{"formula": "amorphous TiSi2O6", "case": "one Ne atom, at one cell's bottleneck, in a ring of 2 Ti, 4 Si and 6 O atoms, centred 1.91 Å from the nearest atom of the undisturbed glass, closest contact Ne to O 2.45 Å", "xc": "rev-vdW-DF2 on r²SCAN+rVV10 geometries", "remark": "not checked against measurements; a learned potential made the glass", "permeation barrier (highest point on the lowest-barrier path through the glass, relative to the free gas) [eV]": 0.52}